trigonal GaAl2N3 [P3m1], uniaxially strained by -3% along [0001]
functional: PBEsol on HSE06 bands with spin–orbit coupling
spherically averaged electron mobility μ_n (300 K): 499.2 cm² V⁻¹ s⁻¹
longitudinal electron mobility (parallel to stress, 300 K): 443.1 cm² V⁻¹ s⁻¹
electron mobility μ_e at room temperature averaged over directions normal to the stress axis: 527.3 cm² V⁻¹ s⁻¹
hole mobility μ_h at room temperature (averaged over directions): 36.26 cm² V⁻¹ s⁻¹
hole mobility along the stress direction at room temperature: 43.14 cm² V⁻¹ s⁻¹
average hole mobility perpendicular to the stress at room temperature: 32.82 cm² V⁻¹ s⁻¹

rhombohedral MoSTe [R3m], +2% (0001) biaxial strain
functional: PBEsol on HSE06 bands with spin–orbit coupling
remark: doubtful
spherically averaged electron mobility μ_n (300 K): 77.01 cm² V⁻¹ s⁻¹
electron mobility at room temperature averaged over directions in the strained plane: 115.3 cm² V⁻¹ s⁻¹
electron mobility μ_⊥ (perpendicular to the strained plane, T = 300 K): 0.494 cm² V⁻¹ s⁻¹
hole mobility perpendicular to the strained plane at room temperature: 44.01 cm² V⁻¹ s⁻¹

monoclinic InSe [C2/m], sheared by +3.38% between the [010] and [100] axes
functional: PBEsol on HSE06 bands with spin–orbit coupling
spherically averaged electron mobility μ_n (300 K): 183.2 cm² V⁻¹ s⁻¹
hole mobility μ_h at room temperature (averaged over directions): 142.7 cm² V⁻¹ s⁻¹
lab value: unstrained InSe (phase not stated): electron mobility = 900 cm²/(V s) (298 K), hole mobility = 5 cm²/(V s)

CdSiN2 [I-42d], -0.75% biaxial strain in the (001) plane
functional: PBEsol on HSE06 bands with spin–orbit coupling
spherically averaged electron mobility μ_n (300 K): 240.5 cm² V⁻¹ s⁻¹
electron mobility at room temperature averaged over directions in the strained plane: 259.0 cm² V⁻¹ s⁻¹
electron mobility μ_⊥ (perpendicular to the strained plane, T = 300 K): 203.6 cm² V⁻¹ s⁻¹
hole mobility μ_h at room temperature (averaged over directions): 38.51 cm² V⁻¹ s⁻¹
μ_p (∥ strained plane, avg., 300 K): 42.81 cm² V⁻¹ s⁻¹
hole mobility perpendicular to the strained plane at room temperature: 29.89 cm² V⁻¹ s⁻¹

half-Heusler HfPdSn [F-43m]
functional: PBEsol on HSE06 bands with spin–orbit coupling
spherically averaged electron mobility μ_n (300 K): 225.4 cm² V⁻¹ s⁻¹
electron mobility at room temperature averaged over directions in the strained plane: 225.4 cm² V⁻¹ s⁻¹
electron mobility μ_⊥ (perpendicular to the strained plane, T = 300 K): 225.4 cm² V⁻¹ s⁻¹
hole mobility μ_h at room temperature (averaged over directions): 113.8 cm² V⁻¹ s⁻¹
μ_p (∥ strained plane, avg., 300 K): 113.8 cm² V⁻¹ s⁻¹
hole mobility perpendicular to the strained plane at room temperature: 113.8 cm² V⁻¹ s⁻¹

tetragonal InGa2AlAs4 [P-4m2]
functional: PBEsol on HSE06 bands with spin–orbit coupling
spherically averaged electron mobility μ_n (300 K): 6192 cm² V⁻¹ s⁻¹
basal-plane component of the electron mobility tensor at room temperature: 6121 cm² V⁻¹ s⁻¹
c-axis electron mobility at room temperature: 6333 cm² V⁻¹ s⁻¹
hole mobility μ_h at room temperature (averaged over directions): 329.4 cm² V⁻¹ s⁻¹
μ_h (⊥ c, 300 K): 359.2 cm² V⁻¹ s⁻¹
out-of-plane (c-axis) hole mobility at room temperature: 270.0 cm² V⁻¹ s⁻¹

orthorhombic GaAlB2N4 [Amm2], -0.75% (001) biaxial strain
functional: PBEsol on HSE06 bands with spin–orbit coupling
spherically averaged electron mobility μ_n (300 K): 316.3 cm² V⁻¹ s⁻¹
electron mobility at room temperature averaged over directions in the strained plane: 209.3 cm² V⁻¹ s⁻¹
electron mobility μ_⊥ (perpendicular to the strained plane, T = 300 K): 530.3 cm² V⁻¹ s⁻¹
hole mobility μ_h at room temperature (averaged over directions): 154.6 cm² V⁻¹ s⁻¹
μ_p (∥ strained plane, avg., 300 K): 179.5 cm² V⁻¹ s⁻¹
hole mobility perpendicular to the strained plane at room temperature: 104.7 cm² V⁻¹ s⁻¹

CdZnS2 [R3m], -0.8% uniaxial strain along [0001]
functional: PBEsol on HSE06 bands with spin–orbit coupling
spherically averaged electron mobility μ_n (300 K): 401.8 cm² V⁻¹ s⁻¹
longitudinal electron mobility (parallel to stress, 300 K): 419.3 cm² V⁻¹ s⁻¹
electron mobility μ_e at room temperature averaged over directions normal to the stress axis: 393.0 cm² V⁻¹ s⁻¹
hole mobility μ_h at room temperature (averaged over directions): 34.24 cm² V⁻¹ s⁻¹
hole mobility along the stress direction at room temperature: 19.05 cm² V⁻¹ s⁻¹
average hole mobility perpendicular to the stress at room temperature: 41.84 cm² V⁻¹ s⁻¹

trigonal Hf2N2S [P-3m1], at 6 GPa
functional: PBEsol on HSE06 bands with spin–orbit coupling
spherically averaged electron mobility μ_n (300 K): 177.1 cm² V⁻¹ s⁻¹
basal-plane component of the electron mobility tensor at room temperature: 207.8 cm² V⁻¹ s⁻¹
c-axis electron mobility at room temperature: 115.9 cm² V⁻¹ s⁻¹
hole mobility μ_h at room temperature (averaged over directions): 198.3 cm² V⁻¹ s⁻¹
μ_h (⊥ c, 300 K): 175.3 cm² V⁻¹ s⁻¹
out-of-plane (c-axis) hole mobility at room temperature: 244.3 cm² V⁻¹ s⁻¹

tetragonal LiGaS2 [P-4m2]
functional: PBEsol on HSE06 bands with spin–orbit coupling
spherically averaged electron mobility μ_n (300 K): 256.3 cm² V⁻¹ s⁻¹
basal-plane component of the electron mobility tensor at room temperature: 257.0 cm² V⁻¹ s⁻¹
c-axis electron mobility at room temperature: 254.9 cm² V⁻¹ s⁻¹
hole mobility μ_h at room temperature (averaged over directions): 14.48 cm² V⁻¹ s⁻¹
μ_h (⊥ c, 300 K): 16.00 cm² V⁻¹ s⁻¹
out-of-plane (c-axis) hole mobility at room temperature: 11.44 cm² V⁻¹ s⁻¹

trigonal AlPSiSe [P3m1]
functional: PBEsol on HSE06 bands with spin–orbit coupling
spherically averaged electron mobility μ_n (300 K): 69.71 cm² V⁻¹ s⁻¹
basal-plane component of the electron mobility tensor at room temperature: 63.11 cm² V⁻¹ s⁻¹
c-axis electron mobility at room temperature: 82.90 cm² V⁻¹ s⁻¹
hole mobility μ_h at room temperature (averaged over directions): 116.3 cm² V⁻¹ s⁻¹
μ_h (⊥ c, 300 K): 33.70 cm² V⁻¹ s⁻¹
out-of-plane (c-axis) hole mobility at room temperature: 281.4 cm² V⁻¹ s⁻¹

orthorhombic Sc2SSe2 [Immm], at 3 GPa
functional: PBEsol on HSE06 bands with spin–orbit coupling
spherically averaged electron mobility μ_n (300 K): 122.9 cm² V⁻¹ s⁻¹
hole mobility μ_h at room temperature (averaged over directions): 173.3 cm² V⁻¹ s⁻¹

rhombohedral KSnP [R3m]
functional: PBEsol on HSE06 bands with spin–orbit coupling
spherically averaged electron mobility μ_n (300 K): 154.4 cm² V⁻¹ s⁻¹
basal-plane component of the electron mobility tensor at room temperature: 186.6 cm² V⁻¹ s⁻¹
c-axis electron mobility at room temperature: 89.99 cm² V⁻¹ s⁻¹
hole mobility μ_h at room temperature (averaged over directions): 36.94 cm² V⁻¹ s⁻¹
μ_h (⊥ c, 300 K): 7.661 cm² V⁻¹ s⁻¹
out-of-plane (c-axis) hole mobility at room temperature: 95.50 cm² V⁻¹ s⁻¹

trigonal RbSnSb [P3m1]
functional: PBEsol on HSE06 bands with spin–orbit coupling
spherically averaged electron mobility μ_n (300 K): 2276 cm² V⁻¹ s⁻¹
basal-plane component of the electron mobility tensor at room temperature: 2511 cm² V⁻¹ s⁻¹
c-axis electron mobility at room temperature: 1805 cm² V⁻¹ s⁻¹
hole mobility μ_h at room temperature (averaged over directions): 444.4 cm² V⁻¹ s⁻¹
μ_h (⊥ c, 300 K): 294.4 cm² V⁻¹ s⁻¹
out-of-plane (c-axis) hole mobility at room temperature: 744.3 cm² V⁻¹ s⁻¹

cubic ordered Ga0.75Al0.25Sb [P-43m]
functional: PBEsol on HSE06 bands with spin–orbit coupling
spherically averaged electron mobility μ_n (300 K): 4205 cm² V⁻¹ s⁻¹
hole mobility μ_h at room temperature (averaged over directions): 790.1 cm² V⁻¹ s⁻¹

wurtzite BeSe
functional: PBEsol on HSE06 bands with spin–orbit coupling
remark: doubtful
spherically averaged electron mobility μ_n (300 K): 491.6 cm² V⁻¹ s⁻¹
basal-plane component of the electron mobility tensor at room temperature: 400.8 cm² V⁻¹ s⁻¹
c-axis electron mobility at room temperature: 673.2 cm² V⁻¹ s⁻¹